Calculated properties

HSE06 on r²SCAN geometries run on glassy In2O3, defect-free (remark: such values missed their lab check; a learned potential made the glass) finished: site-averaged absolute NQCC (C_Q) of O-17, mean across 7 quenched structures = 3.26 MHz, mean absolute ¹⁷O quadrupolar coupling constant C_Q (minimum of 7 quenched samples) = 3.09 MHz, mean ¹⁷O QCC magnitude (C_Q, highest of 7 quenched configurations) = 3.51 MHz, 1σ scatter of the mean quadrupole coupling constant magnitude C_Q of ¹⁷O over 7 quenched samples = 0.15 MHz
r²SCAN+rVV10 with HSE06 band edges run on rhombohedral molybdenum disulphide, Er replacing Mo (remark: a charge may not be stable; this method missed its lab check) finished: lowest value of q among the stable charge states = -3 e
harmonic transition-state theory on rev-vdW-DF2 run on reaction Co(CH3CH(CH2)NC(CH3)NCH(CH3)CH3)* → Co* + CH3CH(CH2)NC(CH3)NCH(CH3)CH3* on Co/Si-terminated CoSi(100) precovered with 15.4 Si per nm², surface cell area 1.56 nm² (remark: this method missed its lab check on clean surfaces' barriers; the surface itself rearranges; the layer rearranges into a higher form than its reference, and a lower one may exist; the layer is metastable) finished: log10 of the forward rate coefficient in s⁻¹ at 200 °C = 1.8, log10 of the forward rate coefficient in s⁻¹ at 300 °C = 3.7, log10 of the forward rate coefficient in s⁻¹ at 400 °C = 5.0
G0W0@ωB97X-D3(BJ)//ωB97X-D3(BJ) run on gaseous AlCl2(dmp), name: dichloro(3-dimethylaminopropyl)aluminium finished: binding energy of occupied level 1, counted from the highest, with levels of like energy grouped = 9.8 eV
r²SCAN molecular dynamics run on (-111) surface of monoclinic HfO2, originally clean, then Cl-substituted (O replaced by 2 Cl, 3.1 per nm²), recoil ejection of Hf from the surface, kick along the outward normal to the Hf atom, which has 5 Hf-O and 1 Hf-Cl bonds to the surface and lies 2.63 Å below the highest atom, 1.31 nm² cell at 0 K, one trajectory after a recoil of 22.56 eV, the departing fragment being the kicked atoms with any ligands that hung on them, less any that have broken away (remark: may be off, as the trajectory didn't conserve energy well) finished: surface-ward force on the departing fragment at 456.04 fs = -0.60 eV/Å
r²SCAN run on c-boron nitride, H in an interstitial position next to the B vacancy, charge -1, C1 but nearly C3v symmetry, local vibrational mode: the highest of 2, mainly a stretch of N-H finished: harmonic frequency shift on replacing the defect's hydrogen with deuterium = -816.4 cm^-1, harmonic H/D frequency ratio with the defect's H replaced by D = 1.367, change in harmonic vibrational frequency upon ¹⁵N labeling of one ¹⁴N located 1.04 Å from the H of the defect = -6.5 cm^-1
r²SCAN run on interstitial H in amorphous Sn-Zn-O with an Sn/Zn atomic ratio of 1/2, O-Sn2Zn1 sites, averaged (remark: a learned potential made the glass; not checked against measurements) finished: relative site energy versus the average O site (q = +1) = -0.05 eV
ωB97M-V//ωB97X-D3(BJ) run on gas-phase reaction between Pt(acac)2 and BCl3 that forms Pt(acac)Cl and BCl2OC(CH3)(CHC(CH3)(O)), acac: acetylacetonate (remark: not checked against measurements) finished: ΔHTS (298 K, singlet, step 2 of 2, vs. separated reactants) = -13.9 kJ/mol